Within r2SCAN+rVV10, the reaction B-O + HF → B-F + H-O of one molecule with one B-O bond in B/P co-doped amorphous silica (3 B and 2 P per 14 Si, Si28B6P4O75 supercell) (at a representative 1.36 Å B–O bond, attacked B coordinated by 3 O, leaving O by 1 B and 1 Si, B–O–Si angle 124°) (remark: not checked against measurements; the glass is a bond-switching model) is found to have an encounter complex energy relative to the infinitely separated molecule and glass of -0.46 eV.

The reaction Si-Si + HF → Si-F + H-Si of one molecule with one Si-Si bond in silicon-rich amorphous SiN:H containing 13 at.% hydrogen (modeled as Si52N56H16) (Si–Si scission at a site chosen as representative, 2.41 Å bond, target Si bound to 1 H, 2 N and 1 Si, leaving-group Si to 3 N and 1 Si at 107°, 110° and 111° to the cleaved bond) was studied in rev-vdW-DF2 on r2SCAN+rVV10 geometries (remark: not checked against measurements; the glass is a bond-switching model), where its encounter complex energy relative to the infinitely separated molecule and glass equals -0.01 eV.

Within PBE0-D3(BJ) on r2SCAN+rVV10 geometries, the reaction Si-H + HF → Si-F + H2 of one molecule with one Si-H bond in hydrogenated amorphous silicon carbide (SiC:H) with 42% H (modelled as Si40C44H60) (at one 1.51 Å bond picked as typical, with the attacked Si bonded to 1 H and 3 C, and the leaving H to 1 Si) (remark: not checked against measurements; the glass is a bond-switching model) is found to have an encounter complex energy relative to the infinitely separated molecule and glass of -0.28 eV.

The reaction Si-N + H2 → Si-H + H-N of one molecule with one Si-N bond in hydrogenated amorphous silicon carbonitride (SiCN:H) with 39% H (modelled as Si36N22C28H54) (at one 1.75 Å bond picked for a low transition state, with the attacked Si bonded to 2 N and 2 C, and the leaving N to 1 H and 2 Si at angles of 108° and 115° to the bond) was studied in rev-vdW-DF2 on r2SCAN+rVV10 geometries (remark: not checked against measurements; the glass is a bond-switching model), where its encounter complex energy relative to the infinitely separated molecule and glass equals -0.12 eV.

Within rev-vdW-DF2 on r2SCAN+rVV10 geometries, the reaction Sc-O + H2O → Sc-OH + H-O of one molecule with one Sc-O bond in amorphous Sc2O3 (at one 2.31 Å bond picked as typical, with the attacked Sc bonded to 7 O, and the leaving O to 4 Sc at angles of 90°, 100° and 132° to the bond) (remark: not checked against measurements; a learned potential made the glass; other bonds change too; the search is unsure in glasses with a metal) is found to have an encounter complex energy relative to the infinitely separated molecule and glass of 1.01 eV.

The reaction Si-CH3 + H2 → Si-H + CH4 of one molecule with one Si-CH3 bond in methylated silica glass (SiCOH) with three Si atoms per methyl group (simulation cell Si30C10O55H30) (one representative site, d(Si–C) = 1.83 Å, attacked Si bound to 3 O + 1 C, leaving C to 3 H + 1 Si, ∠Si–C–X = 109°, 111°, 113°) was studied in rev-vdW-DF2 on r2SCAN+rVV10 geometries (remark: not checked against measurements; the glass is a bond-switching model), where its encounter complex energy relative to the infinitely separated molecule and glass equals -0.05 eV.

The reaction Si-O + H2 → Si-H + H-O of one molecule with one Si-O bond in amorphous Si2N2O (at one 1.64 Å bond picked as typical, with the attacked Si bonded to 1 O and 3 N, and the leaving O to 2 Si at an angle of 157° to the bond) was studied in r2SCAN on r2SCAN+rVV10 geometries (remark: not checked against measurements; a learned potential made the glass), where its encounter complex energy relative to the infinitely separated molecule and glass equals 0.19 eV.

The reaction Si-O + H2O → Si-OH + H-O of one molecule with one Si-O bond in porous organosilicate glass (SiCOH) with two methyl groups to three Si (modelled as Si27C18O45H54) (at one 1.63 Å bond picked as typical, with the attacked Si bonded to 3 O and 1 C, and the leaving O to 2 Si at an angle of 134° to the bond) was studied in rev-vdW-DF2 on r2SCAN+rVV10 geometries (remark: not checked against measurements; the glass is a bond-switching model), where its encounter complex energy relative to the infinitely separated molecule and glass equals -0.35 eV.

The reaction Si-N + H2 → Si-H + H-N of one molecule with one Si-N bond in amorphous SiBCN with 8% H (modelled as Si28B24N54C8H10) (at one 1.86 Å bond picked for a low transition state, with the attacked Si bonded to 3 N and 1 C, and the leaving N to 3 Si at angles of 107° and 119° to the bond) was studied in r2SCAN+rVV10 (remark: not checked against measurements; the glass is a bond-switching model; this glass's gap and easiest reactions may be those of defects), where its encounter complex energy relative to the infinitely separated molecule and glass equals 0.00 eV.

Within r2SCAN+rVV10, the reaction Si-O + HF → Si-F + H-O of one molecule with one Si-O bond in P-doped silica glass (PSG, atomic P/Si = 1/8, Si32P4O74 supercell) (at a typical Si–O–Si linkage of 156°, breaking bond 1.6 Å, target Si bonded to 4 O, leaving O to 2 Si) (remark: not checked against measurements; the glass is a bond-switching model) is found to have an encounter complex energy relative to the infinitely separated molecule and glass of -0.54 eV.

Within rev-vdW-DF2 on r2SCAN+rVV10 geometries, the reaction Si-O + H2O → Si-OH + H-O of one molecule with one Si-O bond in amorphous phase of Al2SiO5 (one site selected for a low-lying product, d(Si–O) = 1.61 Å, ∠Si–O–Al = 113°, attacked Si with 4 O neighbors, leaving O with 1 Si and 1 Al) (remark: not checked against measurements; a learned potential made the glass; other bonds change too; the search is unsure in glasses with a metal) is found to have an encounter complex energy relative to the infinitely separated molecule and glass of -1.60 eV.

The reaction C=C + HF → C(F)-CH of one molecule with one C=C bond in hydrogenated amorphous carbon (a-C:H) with 36% H (modelled as C96H54) (at one 1.32 Å bond picked as typical, with the attacked C bonded to 3 C, and the double bond's other C to 3 C at angles of 116° and 126° to the bond) was studied in rev-vdW-DF2 on r2SCAN+rVV10 geometries (remark: not checked against measurements; the glass is a bond-switching model), where its encounter complex energy relative to the infinitely separated molecule and glass equals -0.49 eV.

Within r2SCAN+rVV10, the reaction Si-F + H2O → Si-OH + HF of one molecule with one Si-F bond in fluorinated silica glass (SiOF) at 7 at.% F (simulated as Si36F8O68) (local environment of one 1.58 Å bond selected for an energetically low transition state: target Si linked to 1 F and 3 O, outgoing F to 1 Si) (remark: not checked against measurements; the glass is a bond-switching model) is found to have an encounter complex energy relative to the infinitely separated molecule and glass of 0.23 eV.

Within rev-vdW-DF2 on r2SCAN+rVV10 geometries, the reaction Si-C + NH3 → Si-NH2 + H-C of one molecule with one Si-C bond in amorphous SiOCN network in which 11% of the atoms are hydrogen (simulation cell Si40O40N18C10H14) (one typical scissile bond of 1.88 Å, first coordination shell of the attacked Si: 2 O, 1 N, 1 C, of the leaving C: 2 H, 2 Si at 106°, 106° and 129° from the bond) (remark: not checked against measurements; the glass is a bond-switching model) is found to have an encounter complex energy relative to the infinitely separated molecule and glass of 0.08 eV.

Within r2SCAN+rVV10, the reaction Zr-O + H2 → Zr-H + H-O of one molecule with one Zr-O bond in amorphous ZrO2 (at one 2.02 Å bond picked as typical, with the attacked Zr bonded to 7 O, and the leaving O to 3 Zr at angles of 107° and 145° to the bond) (remark: not checked against measurements; a learned potential made the glass; the search is unsure in glasses with a metal) is found to have an encounter complex energy relative to the infinitely separated molecule and glass of 0.79 eV.

The reaction Si-C + HF → Si-F + H-C of one molecule with one Si-C bond in non-crystalline silicon oxycarbide containing 9 atom % C but no H (simulation cell Si42C10O64) (at one 1.98 Å bond picked for a low product, with the attacked Si bonded to 3 O and 1 C, and the leaving C to 4 Si at angles of 108°, 108° and 120° to the bond) was studied in PBE0-D3(BJ) on r2SCAN+rVV10 geometries (remark: not checked against measurements; the glass is a bond-switching model), where its encounter complex energy relative to the infinitely separated molecule and glass equals -0.52 eV.

Within PBE0-D3(BJ) on r2SCAN+rVV10 geometries, the reaction Si-O + HF → Si-F + H-O of one molecule with one Si-O bond in amorphous SiO2 of low density (at one 1.62 Å bond picked as typical, with the attacked Si bonded to 4 O, and the leaving O to 2 Si at an angle of 125° to the bond) (remark: not checked against measurements; the glass is a bond-switching model) is found to have an encounter complex energy relative to the infinitely separated molecule and glass of 0.03 eV.

The reaction Si-H + HF → Si-F + H2 of one molecule with one Si-H bond in a-SiCN:H (21 at.% H, Si46N32C26H28) (at one 1.49 Å bond picked as typical, with the attacked Si bonded to H at 1.49, N at 1.87, C at 1.88 and C at 1.98 Å, and the leaving H to 1 Si) was studied in r2SCAN on r2SCAN+rVV10 geometries (remark: not checked against measurements; the glass is a bond-switching model; this glass's gap and easiest reactions may be those of defects), where its encounter complex energy relative to the infinitely separated molecule and glass equals -0.35 eV.

The reaction Al-O + NH3 → Al-NH2 + H-O of one molecule with one Al-O bond in amorphous phase of Al2O3 (local geometry of one bond selected for a low transition state: length 1.88 Å, Al–O–Al angles involving it 94° and 131°, 5 O nearest neighbours at the attacked Al, 3 Al at the leaving O) was studied in r2SCAN+rVV10 (remark: not checked against measurements; a learned potential made the glass; other bonds change too; the search is unsure in glasses with a metal), where its encounter complex energy relative to the infinitely separated molecule and glass equals -0.84 eV.

Within r2SCAN+rVV10, the reaction Si-O + NH3 → Si-NH2 + H-O of one molecule with one Si-O bond in organosilicate glass (SiCOH) with CH2 as a quarter of its bridges (modelled as Si32C16O48H32) (at one 1.64 Å bond picked as typical, with the attacked Si bonded to 2 O and 2 C, and the leaving O to 2 Si at an angle of 131° to the bond) (remark: not checked against measurements; the glass is a bond-switching model) is found to have an encounter complex energy relative to the infinitely separated molecule and glass of -0.27 eV.

Within PBE0-D3(BJ) on r2SCAN+rVV10 geometries, the reaction B-N + H2 → B-H + H-N of one molecule with one B-N bond in amorphous BN with sp² bonding (bond selected as typical, B–N distance 1.45 Å, first shell of 3 N for the attacked B and 3 B for the leaving N, B–N–B angles involving the bond 116°, 130°) (remark: not checked against measurements; the glass is a bond-switching model) is found to have an encounter complex energy relative to the infinitely separated molecule and glass of 1.16 eV.

The reaction Si-H + HF → Si-F + H2 of one molecule with one Si-H bond in a-Si:H with 10 at.% H (H12Si108 model) (at one 1.5 Å bond picked for a low product, with the attacked Si bonded to 1 H and 3 Si, and the leaving H to 1 Si) was studied in r2SCAN on r2SCAN+rVV10 geometries (remark: not checked against measurements; a learned potential made the glass; some cells of the glass have a lower form), where its encounter complex energy relative to the infinitely separated molecule and glass equals -0.22 eV.

The reaction Si-H + NH3 → Si-NH2 + H2 of one molecule with one Si-H bond in hydrogenated amorphous silicon nitride (SiN:H) with 20% H (modelled as Si44N62H26) (at one 1.48 Å bond picked as typical, with the attacked Si bonded to H at 1.48, N at 1.73, N at 1.74 and N at 1.81 Å, and the leaving H to 1 Si) was studied in rev-vdW-DF2 on r2SCAN+rVV10 geometries (remark: not checked against measurements; the glass is a bond-switching model; includes a lasting rearrangement of the glass), where its encounter complex energy relative to the infinitely separated molecule and glass equals -0.08 eV.

Within rev-vdW-DF2 on r2SCAN+rVV10 geometries, the reaction Mg-O + H2O → Mg-OH + H-O of one molecule with one Mg-O bond in amorphous phase of CaMgSi2O6 (at one 2.01 Å bond picked as typical, with the attacked Mg bonded to 6 O, and the leaving O to 1 Si, 2 Mg and 1 Ca at angles of 100°, 110° and 126° to the bond) (remark: not checked against measurements; a learned potential made the glass; other bonds change too; the search is unsure in glasses with a metal) is found to have an encounter complex energy relative to the infinitely separated molecule and glass of 0.23 eV.

The reaction Ga-O + H2 → Ga-H + H-O of one molecule with one Ga-O bond in amorphous InGaZnO4 (at one 2.11 Å bond picked as typical, with the attacked Ga bonded to 5 O, and the leaving O to 1 Zn, 2 In and 1 Ga at angles of 98°, 110° and 139° to the bond) was studied in rev-vdW-DF2 on r2SCAN+rVV10 geometries (remark: not checked against measurements; a learned potential made the glass; the search is unsure in glasses with a metal), where its encounter complex energy relative to the infinitely separated molecule and glass equals 0.44 eV.

Within r2SCAN on r2SCAN+rVV10 geometries, the reaction Hf-O + HCl → Hf-Cl + H-O of one molecule with one Hf-O bond in amorphous phase of HfSiO4 (one typical site with d(Hf–O) = 2.16 Å, CN(attacked Hf) = 7 O, CN(leaving O) = 1 Si + 2 Hf, angles at O = 91° and 137° to this bond) (remark: not checked against measurements; a learned potential made the glass; the search is unsure in glasses with a metal) is found to have an encounter complex energy relative to the infinitely separated molecule and glass of 0.32 eV.